DFT results

Task: estimate the GFN1-xTB (tight binding) result for Cl substituting for S (site 3 of 3) in TiS3 [P21/m] (under +0.75% of biaxial strain in the (001) plane, 16.7% Cl).
Answer: theoretical electronic gap between occupied and empty levels 0.000 eV

Task: estimate the LDA result for the (010) surface of monoclinic Si4CGe3 [Cm] (5.5 Å thick layer).
Answer: surface formation energy 1.13 J/m^2